Calculated properties

| compound | case | theory | remark | result |
|---|---|---|---|---|
| amorphous In-Ga-Zn oxide (In:Ga:Zn = 3:2:1) | In atom (bonded to 6 O at 2.14 to 2.27 Å), defect-free, quenched sample 7 | HSE06 on r2SCAN geometries | such values missed their lab check, which had only other elements; a learned potential made the glass | quadrupole coupling C_Q of ¹¹⁵In -64 MHz |
| thermal ALD of TiSi2 on Si/Ti-terminated C54-TiSi2(131) (axes a < b < c) from Ti(N(CH3)2)2Cl2, then SiH2Cl2 | doses: 10 Pa for 2 s then 100 Pa for 10 s, with 5 s purges | a mean-field microkinetic model on rev-vdW-DF2 (worse than guessing on published processes) | this model missed its lab check; growth from the precursor alone may be false; the model has no sink for the precursor's carbon, so any that stays limits growth; some by-products' volatility is assumed; saturation is unsure, as dense layers rebuild the surface; no growth of TiSi2, with solid C favoured; that may be false, as this functional puts deposition too far uphill; not yet steady | net Si growth per cycle (400 °C) 0.061 atoms/nm²; net Ti growth per cycle (400 °C) 0.030 atoms/nm² |